DFT results

Formula  Space group  Case  Method  Remark  Result
Ir(CH₂CHCH₂)₃(a) → Ir(CH₂CHCH₂)₂(CH₂CCH₂)(a) + H(a) on the Ir(211) surface with a preadsorbed hydrogen density of 5.5 atoms/nm²  -  surface cell area 1.82 nm²  r2SCAN+rVV10//rev-vdW-DF2  the same calculation in rev-vdW-DF2 missed its lab check on clean surfaces' barriers  activation barrier from the adsorbed reactant 0.91 eV; energy of the transition state less that on the clean surface, both relative to the gas 1.59 eV
gallium monoarsenide  -  S–Cu defect pair (SAs–CuGa), charge -1, atom: S with 1 Cu at 2.35 Å and 3 Ga at 2.42 Å, part of the defect  r2SCAN ΔSCF  such values missed their lab check, which had only other elements; one k-point can split like atoms by about 0.3 eV  core-level S 2p binding-energy shift (relative to S on As's site at charge +1) -0.62 eV; initial-state part of the S 2p shift (relative to S on As's site at charge +1) -0.71 eV; final-state (screening) part of the S 2p shift (relative to S on As's site at charge +1) 0.09 eV
HfZrO4  P-1  Sc on Zr's site, an ordered alloy, with the pure elements as reservoirs  r2SCAN with HSE06 band edges  not checked against measurements  formation energy with Fermi level in mid gap 0.86 eV; most stable charge with Fermi level in mid gap -1 e
(110) face of bare copper  -  ordered monolayer of the phosphonic acid C10H6F17O3P (R-PO(OH)2 → RPO3H* + ½ H2, R = 1H,1H,2H,2H-perfluorodecyl), molecular coverage 3.72 nm⁻², 2 per periodic cell  rev-vdW-DF2  this kind of calculation missed its lab check; such changes were mostly too negative; a thicker slab binds a little more weakly  change in work function on coating 0.95 eV